Calculated properties

Formula & Symmetry & Functional & Volume [Å³ per atom] \\
\hline
Cu$_{2}$LaMg & No. 166 & MS-B86bl & 20.8 \\
Y$_{3}$AsTe$_{2}$ & No. 164 & DFT (LDA) & 26.0 \\